[harmonic phonons (r2SCAN+U, with PBEsol+U's Born charges)] Cu7MgO20Y8 (P1): r2SCAN+U rms vibrational amplitude of Mg per Cartesian direction at 298 K = 0.078 Å, centroid of the Mg partial vibrational DOS (r2SCAN+U) = 329 cm-1